Simulation summary

## LaAu2AgZn2 (P-3m1)
MACE-MPA-0 (machine-learned potential) results
elastic constant C44: 22.35 GPa
Poisson's ratio (Hill average): 0.342
longitudinal speed of sound in a polycrystal: 3.170 km/s
transverse speed of sound in a polycrystal: 1.552 km/s
elastic Debye temperature: 189.0 K

## LaNiSb2 (P4/nmm)
SevenNet-0 (machine-learned potential) results
volume: 24.5 Å³ per atom

## Ga3PAs2 (Cmc2_1)
B3LYP results
calculated smallest direct gap: 2.099 eV

## cesium hexachloroantimonate (CsSbCl6) (R-3), under biaxial strain of +2.4% in the (0001) plane, other dimensions fixed
mBEEF results
energy relative to the unstrained cell: 1.786 meV/atom
mean in-plane stress, positive in tension: 0.528 GPa